{"compound": "tetragonal Fr₂AgF₈", "space_group": "I4/mmm", "method": "r2SCAN shifted to the HSE06 gap", "refractive index at long wavelengths": 1.79, "electronic permittivity": 3.22, "refractive index at 589 nm": 2.02, "birefringence at long wavelengths": 0.365, "birefringence at 589 nm": 0.823, "onset of direct absorption at 1 per μm [eV]": 2.45}
{"compound": "tetragonal Ru₂TiGa", "space_group": "P4/mmm", "method": "r2SCAN", "remark": "metallic, and in good metals electrons carry most of the heat", "bulk over shear modulus": 2.25, "longitudinal sound speed [km/s]": 6.19, "transverse sound speed [km/s]": 3.27, "mean sound speed [km/s]": 3.65, "Debye temperature [K]": 453, "minimum lattice thermal conductivity [W/(m K)]": 1.2}
{"compound": "monoclinic Mg₄SnSe₆", "space_group": "Cc", "method": "r2SCAN+rVV10", "energy of formation [eV/atom]": -1.09}
{"compound": "tetragonal ZnIn₂Ga₈", "space_group": "P4/mmm", "method": "r2SCAN", "volume [Å³/atom]": 19.9}
{"compound": "Sr3Au9Ge2", "space_group": "Pnnm", "method": "r2SCAN", "states at Fermi level with spin-orbit coupling [per eV per atom]": 0.37}
{"compound": "monoclinic Sc₂Hf₂Zr₅", "space_group": "C2/m", "method": "r2SCAN", "interband ε2 (0.5 eV)": 85, "interband ε2 (0.75 eV)": 48, "interband ε2 (1 eV)": 40, "interband ε2 (1.25 eV)": 32, "interband ε2 (1.5 eV)": 24, "interband ε2 (2 eV)": 16}
{"compound": "orthorhombic AcTiAsO₂", "space_group": "Cmcm", "method": "r2SCAN", "quadrupole coupling size (O) [MHz]": 0.627, "highest NQR line (O) [MHz]": 0.181}
{"compound": "monoclinic CrNp₂S₆", "space_group": "P2₁/c", "method": "r2SCAN", "site moments (Cr) [μB]": 2.44, "site moments (Np) [μB]": 2.90}
{"compound": "Zr6VZn5", "space_group": "Cmmm", "method": "r2SCAN", "electrons per atom (filled shells, Zr 4d)": 3.5, "band centre from the Fermi level (filled shells, Zr 4d) [eV]": -1.65, "electrons per atom (filled shells, V 3d)": 3.8, "band centre from the Fermi level (filled shells, V 3d) [eV]": -1.69, "electrons per atom (filled shells, Zn 3d)": 9.9, "band centre from the Fermi level (filled shells, Zn 3d) [eV]": -7.19}
{"compound": "monoclinic CuInTiSe₃", "space_group": "P2₁/m", "method": "r2SCAN", "mean Bader basin volume (Cu) [Å³]": 12.9, "mean Bader basin volume (In) [Å³]": 27.1, "mean Bader basin volume (Ti) [Å³]": 9.9, "mean Bader basin volume (Se) [Å³]": 28.4}
{"compound": "hexagonal Mn₂NiN", "space_group": "P6₃/mmc", "method": "r2SCAN", "log moment slope with log volume": 0.69, "hydrostatic bulk modulus [GPa]": 150}
{"compound": "La3NiRh2In2Sn", "space_group": "Amm2", "method": "r2SCAN", "permittivity at 633 nm (ε1)": -0.44, "permittivity at 633 nm (ε2)": 21}